Computed values

Nb3V2CN4 (Amm2), +1.5% biaxial strain in the (010) plane by PBEsol -> density of electronic states g(E) within roughly 0.2 eV on either side of the Fermi level 0.407 states/eV per atom, E(ε) − E(0) 9.329 meV/atom, mean biaxial stress (tension positive) 10.32 GPa
MnNbP2 (P-3m1), at 4.5 GPa by rSCAN -> density of electronic states g(E) within roughly 0.2 eV on either side of the Fermi level 0.487 states/eV per atom, ⟨vF⟩ 3.758 10⁵ m/s, near-EF spin polarization -26.86 %, largest single-site spin moment (m_max) 2.523 μB
La3Ni2B2N3 (I4/mmm), +1.2% equibiaxial strain in (001) by PBEsol -> density of electronic states g(E) within roughly 0.2 eV on either side of the Fermi level 0.352 states/eV per atom, E(ε) − E(0) 2.989 meV/atom, mean biaxial stress (tension positive) 2.937 GPa
Fe3Ni2 (C2/m), -2.25% [001] uniaxial strain by r2SCAN -> density of electronic states g(E) within roughly 0.2 eV on either side of the Fermi level 0.801 states/eV per atom, near-EF spin polarization -67.50 %, largest single-site spin moment (m_max) 2.867 μB, E(ε) − E(0) 7.015 meV/atom, uniaxial stress (tension positive) -9.155 GPa [lab value: unstrained Fe0.6Ni0.4 (alloy, Fm-3m): ordered moment = 2.44 μB (polycrystal, for Fe, 298 K, disordered, neutron scattering)]
GeSi4C4Sn (P3m1), (0001) biaxial strain, ε∥ = +1.5%, ε⊥ = 0 by LDA (remark: doubtful) -> density of electronic states g(E) within roughly 0.2 eV on either side of the Fermi level 0.199 states/eV per atom
AgCu2Sn (Pm) by AM05 -> density of electronic states g(E) within roughly 0.2 eV on either side of the Fermi level 0.253 states/eV per atom
GdPt4In (F-43m), +0.75% equibiaxial strain in (001) by rSCAN -> density of electronic states g(E) within roughly 0.2 eV on either side of the Fermi level 0.517 states/eV per atom, near-EF spin polarization 6.17 %, largest single-site spin moment (m_max) 6.785 μB
C54 TiSi2 (Fddd), -1.5% uniaxial strain along [100] by PBE -> density of electronic states g(E) within roughly 0.2 eV on either side of the Fermi level 0.380 states/eV per atom, E(ε) − E(0) 3.129 meV/atom, uniaxial stress (tension positive) -4.548 GPa
FeRhGe (P-62m) by r2SCAN -> density of electronic states g(E) within roughly 0.2 eV on either side of the Fermi level 0.553 states/eV per atom, near-EF spin polarization -66.74 %, largest single-site spin moment (m_max) 2.985 μB
IrMn (P4/mmm), +1.5% uniaxial strain along [110] by PBE -> density of electronic states g(E) within roughly 0.2 eV on either side of the Fermi level 0.917 states/eV per atom, ⟨vF⟩ 5.126 10⁵ m/s, near-EF spin polarization 17.49 %
CoNiO2 (R-3m) by PBEsol -> density of electronic states g(E) within roughly 0.2 eV on either side of the Fermi level 0.611 states/eV per atom, ⟨vF⟩ 1.447 10⁵ m/s, near-EF spin polarization -98.59 %, largest single-site spin moment (m_max) 2.286 μB
Ni3In2Sb2 (C2/m), under +1.5% shear between [100] and [010] by PBE -> density of electronic states g(E) within roughly 0.2 eV on either side of the Fermi level 0.492 states/eV per atom, E(ε) − E(0) 0.377 meV/atom, τ 0.444 GPa
NbSn2S3Se3 (P3m1) by PBE+D3(BJ) -> density of electronic states g(E) within roughly 0.2 eV on either side of the Fermi level 0.256 states/eV per atom
ZrTaTi2Si4 (Pmm2), P = 3 GPa by PBEsol -> density of electronic states g(E) within roughly 0.2 eV on either side of the Fermi level 0.544 states/eV per atom
HfTaN2 (P-3m1) by PBE -> density of electronic states g(E) within roughly 0.2 eV on either side of the Fermi level 0.415 states/eV per atom, ⟨vF⟩ 4.899 10⁵ m/s
Co2PdPtCu4 (P4mm), P = 5 GPa by LAK -> density of electronic states g(E) within roughly 0.2 eV on either side of the Fermi level 0.490 states/eV per atom, near-EF spin polarization -41.36 %, largest single-site spin moment (m_max) 2.103 μB
NiCuAl2 (P4/mmm), +1.2% equibiaxial strain in (001) by r2SCAN -> density of electronic states g(E) within roughly 0.2 eV on either side of the Fermi level 0.240 states/eV per atom, ⟨vF⟩ 8.992 10⁵ m/s
CdSnSbBi (Pmm2) by r2SCAN -> density of electronic states g(E) within roughly 0.2 eV on either side of the Fermi level 0.436 states/eV per atom, ⟨vF⟩ 7.075 10⁵ m/s
WC-type niobium mononitride, P = 10 GPa by LDA -> density of electronic states g(E) within roughly 0.2 eV on either side of the Fermi level 0.122 states/eV per atom
TaW2N3 (Amm2), -1.5% equibiaxial strain in (100) by PBEsol -> density of electronic states g(E) within roughly 0.2 eV on either side of the Fermi level 0.424 states/eV per atom, E(ε) − E(0) 11.36 meV/atom, mean biaxial stress (tension positive) -12.11 GPa
Hf2Ni2Sn (P4/mbm) by r2SCAN -> density of electronic states g(E) within roughly 0.2 eV on either side of the Fermi level 0.385 states/eV per atom
silver cobalt oxide (P4/mmm) by PBE (remark: not the ground state) -> density of electronic states g(E) within roughly 0.2 eV on either side of the Fermi level 0.929 states/eV per atom, ⟨vF⟩ 2.498 10⁵ m/s, near-EF spin polarization -60.70 %, largest single-site spin moment (m_max) 2.598 μB, energy relative to the R-3m phase 521.1 meV/atom
SrCaRu2O6 (Imm2), -1% [100] uniaxial strain by r2SCAN -> density of electronic states g(E) within roughly 0.2 eV on either side of the Fermi level 0.276 states/eV per atom, near-EF spin polarization -99.56 %, largest single-site spin moment (m_max) 1.455 μB
Ni3Co3Al2 (P-6m2) by r2SCAN -> density of electronic states g(E) within roughly 0.2 eV on either side of the Fermi level 0.741 states/eV per atom, near-EF spin polarization -61.55 %, largest single-site spin moment (m_max) 1.550 μB